DFT results

compound, symmetry, system, functional, remark, result
(2×1)-reconstructed Si0.5Ge0.5(100) surface with each dimer atom terminated by one chlorine atom, -, "etch step (*Si)GeCl3 + *Si-Cl → *Si-*Si + GeCl4(g), where the two that stay were already bonded before the step (GeCl4 leaving, with a neighbour's Cl; once the site has reacted with 2 HCl), at the Ge that starts bonded to Cl at 2.15, Cl at 2.16, Cl at 2.16 and Si at 2.45 Å, whose 2.45 Å bond breaks, 1.22 nm² cell", r2SCAN+rVV10, includes the strain of a crowded layer; one random arrangement of the alloy; the saddle covers only part of the step, Ge-Cl distance at the transition state (a bond that the reaction forms) 2.47 Å; scissile Si–Cl bond length in the transition structure 2.22 Å; scissile Ge–Si bond length in the transition structure 4.84 Å
wurtzite AlN, -, "C-on-N substitution next to a Ti-on-Al substitution, charge +1, spin 1/2, about C3v symmetry, nucleus: Ti with 3 N at 1.92 Å and 1 C at 1.97 Å, part of the defect, 1.97 Å from the atom with the most spin", PBEsol on HSE06 geometries, -, Voronoi spin population of the atom 0.177 electrons
Ga1 P1, F-43m, "H_i at the P-terminated core of the Lomer dislocation, Burgers vector 1/2⟨110⟩, line along ⟨110⟩, glide plane (001), core structure: 5/7 ring, one defect per 15.4 Å of line", DFT-r2SCAN, not checked against measurements; the crystal between the cell's cores is strongly sheared, "+1/-1 charge-state transition energy in the bulk crystal, away from the dislocation, referenced to the bulk valence band edge 1.03 eV"
Hf1 O4 Zr1, Pc, "La-on-Zr substitution next to a Ti-on-Hf substitution, an ordered alloy, in its lowest form at each charge", DD-r2SCAN, not checked against measurements, "relaxation volume for q = -1, E_F at the VBM 9.8 Å³; defect relaxation volume in charge state -1 at E_F = E_CBM 7.7 Å³; strain derivative of the defect formation energy, dE_f/dε, for biaxial tension in the (001) plane, q = -1, E_F at the VBM -183 meV/%; dE_f/dε (uniaxial stress ∥ [100], tensile ε > 0, q = -1, E_F = E_VBM) -30 meV/%"
clean Ti(0001) single-crystal surface, -, "ordered monolayer of the carboxylic acid C13H26O2 (R-COOH → RCOO* + ½ H2, R = dodecyl), 5.39 molecules per nm², 2 per cell", r2SCAN+rVV10 on rev-vdW-DF2 geometries, "this kind of calculation missed its lab check; r2SCAN+rVV10's magnetism here may be an artefact; such changes were mostly too negative; a carboxylate has bent over, and binds through its carbon too; without spin, though the layer may be magnetic", WF shift vs. uncoated substrate -1.66 eV
amorphous In-Zn mixed oxide with a molar In-to-Zn ratio of 2:1, -, "O atom (bonded to 3 In and 1 Zn at 2.13 to 2.23 Å), defect-free, quenched sample 8", DFT-r2SCAN, such values missed their lab check; a learned potential made the glass, NQCC C_Q for ¹⁷O -1.66 MHz; η (EFG) 0.76
monoclinic ZrO2, P21/c, "Ga on Zr's site next to Ta on Zr's site, charge -1, spin 1/2, about C1 symmetry, nucleus: O with 1 Ta at 2.02 Å and 2 Zr at 2.11 to 2.15 Å, 2.02 Å from the atom with the most spin", r2SCAN on HSE06 geometries, -, nuclear quadrupole coupling constant of ¹⁷O -1.36 MHz; Voronoi spin population of the atom 0.023 electrons
diamond-cubic Ge, Fd-3m, "C on Ge's site next to N on Ge's site, at the measured lattice, charge -2, spin 1/2, about C1 symmetry, nucleus: Ge with 3 Ge at 2.49 to 2.53 Å, with the most spin", DD-PBE0 on HSE06 geometries, probably depends on the cell's size, Voronoi spin population of the atom 0.154 electrons